Task: estimate the r²SCAN + spin-orbit coupling result for BiSr4AsI2 [P2/m].
Answer: spin splitting of the valence band 0.00 meV, valence-band spin-splitting coefficient α 0.00 eV Å, CB spin splitting 0.00 meV and linear spin-splitting coefficient of the conduction band 0.00 eV Å

Q: What does r²SCAN + spin-orbit coupling give for In2TlCsBr8 [I-4]?
A: The spin splitting of the valence band is 49 meV and the CB spin splitting is 150 meV.

Q: What does r²SCAN + spin-orbit coupling give for Ag2Rb4SbAs [Amm2]?
A: The spin splitting of the valence band is 5 meV, the CB spin splitting is 0.00 meV and the linear spin-splitting coefficient of the conduction band is 0.12 eV Å.

Q: What does r²SCAN + spin-orbit coupling give for PaHg2TlCl6 [Fm-3m]?
A: The spin splitting of the valence band is 0.00 meV, the valence-band spin-splitting coefficient α is 0.00 eV Å, the CB spin splitting is 0.00 meV and the linear spin-splitting coefficient of the conduction band is 0.00 eV Å.

Q: What does r²SCAN + spin-orbit coupling give for calcium dihydroxide-II?
A: The spin splitting of the valence band is 0.00 meV, the valence-band spin-splitting coefficient α is 0.00 eV Å, the CB spin splitting is 0.00 meV and the linear spin-splitting coefficient of the conduction band is 0.00 eV Å.

Q: What does r²SCAN + spin-orbit coupling give for SnBa2Sb2 [Cmc2_1]?
A: The spin splitting of the valence band is 26 meV and the CB spin splitting is 3 meV.

Task: estimate the r²SCAN + spin-orbit coupling result for C13H10FNO [P-1].
Answer: spin splitting of the valence band 0.00 meV, valence-band spin-splitting coefficient α 0.00 eV Å, CB spin splitting 0.00 meV and linear spin-splitting coefficient of the conduction band 0.00 eV Å

Q: What does r²SCAN + spin-orbit coupling give for MgNaK3Cl6 [R-3c]?
A: The spin splitting of the valence band is 0.00 meV, the valence-band spin-splitting coefficient α is 0.00 eV Å, the CB spin splitting is 0.00 meV and the linear spin-splitting coefficient of the conduction band is 0.00 eV Å.